Computed values

We ran GGA-PBEsol on the (100) Cu1 Mn1 Ni2 surface (space group I4/mmm, No. 139) (3.6 Å slab) and found that its mean nearest-neighbor separation is 2.408 Å, its slab thickness between the outermost nuclei is 2.023 Å and its min. internuclear distance is 2.385 Å.
We ran GGA-PBEsol on the (100) Co2 Pt1 surface (space group C2/m, No. 12) (7.7 Å slab) and found that its mean nearest-neighbor separation is 2.471 Å, its slab thickness between the outermost nuclei is 6.296 Å and its min. internuclear distance is 2.428 Å.
When the (010) Ag1 O8 Sc1 Te2 surface (space group Cmmm, No. 65) (10.7 Å slab) is calculated with r²SCAN, the mean nearest-neighbor separation is 1.976 Å, the slab thickness between the outermost nuclei is 9.772 Å and the min. internuclear distance is 1.859 Å.
We ran HSE on the (100) ordered CuIn0.5Al0.5Te2 surface (space group I-42m, No. 121) (15.2 Å slab) and found that its mean nearest-neighbor separation is 2.614 Å, its slab thickness between the outermost nuclei is 15.10 Å and its min. internuclear distance is 2.530 Å.
We ran r²SCAN on the (100) Co5 Ta1 surface (space group Cmmm, No. 65) (7.1 Å slab) and found that its mean nearest-neighbor separation is 2.451 Å, its slab thickness between the outermost nuclei is 5.620 Å and its min. internuclear distance is 2.390 Å.
When a (001)-oriented film of Ba1 Ni1 Si1 (slab thickness of about 8 Å, indexed in the ordered cell, Si atoms nearest the surface replaced with Pb) is calculated with GGA-PBEsol, the mean nearest-neighbor separation is 2.582 Å, the geometric thickness (center to center of the outermost atoms) is 7.292 Å and the d_NN between a substituted site and the rest of the film is 2.527 Å.
We ran GGA-PBEsol on a (110)-oriented film of Ba1 Pd1 S2 (~11 Å thick, outermost Ba replaced by Pb) and found that its mean nearest-neighbor separation is 2.486 Å, its geometric thickness (center to center of the outermost atoms) is 9.229 Å and its d_NN between a substituted site and the rest of the film is 2.752 Å.
When the (110) surface of InSnBi (space group F-43m) (5.2 Å film) is calculated with r²SCAN, the mean nearest-neighbor separation is 3.048 Å, the slab thickness between the outermost nuclei is 3.296 Å and the min. internuclear distance is 3.001 Å.
We ran r2SCAN+D3(BJ) on a nanosheet of ordered W0.5Mo0.5STe (space group Pm, No. 6) (1L) and found that its mean nearest-neighbor separation is 2.513 Å, its geometric thickness (center to center of the outermost atoms) is 3.369 Å, its length of lattice vector a is 3.350 Å and its cell length b is 5.806 Å.
We ran GGA-PBEsol on the (10-10) Co5 Fe1 surface (space group P-3m1, No. 164) (10.2 Å slab) and found that its mean nearest-neighbor separation is 2.338 Å, its slab thickness between the outermost nuclei is 8.589 Å and its min. internuclear distance is 2.288 Å.
When the (001) Nb3 Ru1 surface (space group Cmcm, No. 63) (9.0 Å slab) is calculated with r²SCAN, the mean nearest-neighbor separation is 2.700 Å, the slab thickness between the outermost nuclei is 6.838 Å and the min. internuclear distance is 2.617 Å.
When the (110) Hf2 Si2 Ta1 Zr1 surface (space group Fmm2, No. 42) (4.5 Å slab) is calculated with r²SCAN, the mean nearest-neighbor separation is 2.681 Å, the slab thickness between the outermost nuclei is 2.861 Å and the min. internuclear distance is 2.643 Å.
When the (010) Ca5 Mg1 S6 surface (space group C2/m, No. 12) (5.9 Å slab) is calculated with HSE, the mean nearest-neighbor separation is 2.716 Å, the slab thickness between the outermost nuclei is 3.838 Å and the min. internuclear distance is 2.692 Å.
When a nanosheet of Cl4 Li1 Tl1 (space group C2/m, No. 12) (3-layer-thick film) is calculated with HSE06+D3, the mean nearest-neighbor separation is 2.493 Å, the geometric thickness (center to center of the outermost atoms) is 14.96 Å and the average layer spacing d_avg is 6.005 Å.
When the (100) In1 Pd2 Y2 surface (space group P4/mbm, No. 127) (11.5 Å slab) is calculated with r²SCAN, the mean nearest-neighbor separation is 2.857 Å, the slab thickness between the outermost nuclei is 9.993 Å and the min. internuclear distance is 2.794 Å.
When the (10-10) Ba1 Cr1 S3 surface (space group P6_3/mmc, No. 194) (17.1 Å slab) is calculated with GGA-PBEsol, the mean nearest-neighbor separation is 2.497 Å, the slab thickness between the outermost nuclei is 15.19 Å and the min. internuclear distance is 2.309 Å.
When the (100) Al2 Ni2 Y1 surface (space group I4/mmm, No. 139) (4.0 Å slab) is calculated with r²SCAN, the mean nearest-neighbor separation is 2.420 Å, the slab thickness between the outermost nuclei is 2.755 Å and the min. internuclear distance is 2.322 Å.
We ran HSE on the (010) surface of YScInN3 (space group Pmmn) (11.8 Å film) and found that its mean nearest-neighbor separation is 2.287 Å, its slab thickness between the outermost nuclei is 9.530 Å and its min. internuclear distance is 2.176 Å.
When the (101) Ge3 La2 O2 Sc4 surface (space group I4/mmm, No. 139) (8.4 Å slab) is calculated with r²SCAN, the mean nearest-neighbor separation is 2.411 Å, the slab thickness between the outermost nuclei is 7.690 Å and the min. internuclear distance is 2.156 Å.
When the (10-10) surface of MnNiSn (space group P63/mmc) (11.2 Å film) is calculated with r²SCAN, the mean nearest-neighbor separation is 2.591 Å, the slab thickness between the outermost nuclei is 10.40 Å and the min. internuclear distance is 2.435 Å.
We ran r²SCAN on the (11-20) Ga2 Pd1 Sr1 surface (space group R-3m, No. 166) (8.6 Å slab) and found that its mean nearest-neighbor separation is 2.696 Å, its slab thickness between the outermost nuclei is 6.964 Å and its min. internuclear distance is 2.489 Å.
We ran r²SCAN on the (100) ordered Ca3Ga0.5Al0.5 surface (space group I4/mmm, No. 139) (5.2 Å slab) and found that its mean nearest-neighbor separation is 3.246 Å, its slab thickness between the outermost nuclei is 2.763 Å and its min. internuclear distance is 3.038 Å.
When the (010) surface of Si3C2Ge (space group Cm) (4.7 Å film) is calculated with r²SCAN, the mean nearest-neighbor separation is 1.752 Å, the slab thickness between the outermost nuclei is 3.413 Å and the min. internuclear distance is 1.366 Å.
When a (010) film of YPd6Zn5 (about 12 Å thick ({110} on the underlying tetragonal axes), with Li for the outermost Pd) is calculated with GGA-PBEsol, the mean nearest-neighbor separation is 2.646 Å, the geometric thickness (center to center of the outermost atoms) is 11.35 Å and the d_NN between a substituted site and the rest of the film is 2.745 Å.
When the (010) ordered TiTa0.5Nb1.5 surface (space group P-1, No. 2) (10.7 Å slab) is calculated with r²SCAN, the mean nearest-neighbor separation is 2.704 Å, the slab thickness between the outermost nuclei is 9.108 Å and the min. internuclear distance is 2.601 Å.
We ran r²SCAN on the (110) Hg1 Yb1 surface (space group Pm-3m, No. 221) (13.0 Å slab) and found that its mean nearest-neighbor separation is 3.168 Å, its slab thickness between the outermost nuclei is 10.45 Å and its min. internuclear distance is 3.141 Å.
We ran r²SCAN on the (110) Ba1 Ir8 P4 surface (space group I4/m, No. 87) (22.0 Å slab) and found that its mean nearest-neighbor separation is 2.353 Å, its slab thickness between the outermost nuclei is 20.19 Å and its min. internuclear distance is 2.218 Å.
When the (010) Hg3 S2 Se1 surface (space group Cc, No. 9) (6.3 Å slab) is calculated with r²SCAN, the mean nearest-neighbor separation is 2.526 Å, the slab thickness between the outermost nuclei is 4.745 Å and the min. internuclear distance is 2.488 Å.
When the (100) Sn7 Y3 surface (space group Cmmm, No. 65) (8.7 Å slab) is calculated with r²SCAN, the mean nearest-neighbor separation is 3.029 Å, the slab thickness between the outermost nuclei is 7.304 Å and the min. internuclear distance is 2.900 Å.
We ran GGA-PBEsol on a (0001)-oriented film of Hf1 Pd3 (~12 Å thick, outermost Pd replaced by Ag) and found that its mean nearest-neighbor separation is 2.736 Å, its geometric thickness (center to center of the outermost atoms) is 9.753 Å and its d_NN between a substituted site and the rest of the film is 2.831 Å.
We ran r²SCAN on the (110) surface of MgTaNi2 (space group P4/mmm) (8.7 Å film) and found that its mean nearest-neighbor separation is 2.486 Å, its slab thickness between the outermost nuclei is 6.580 Å and its min. internuclear distance is 2.388 Å.
We ran r²SCAN on the (010) Ba1 Cr1 Cu1 Te3 surface (space group P2_1/m, No. 11) (10.5 Å slab) and found that its mean nearest-neighbor separation is 2.733 Å, its slab thickness between the outermost nuclei is 9.416 Å and its min. internuclear distance is 2.508 Å.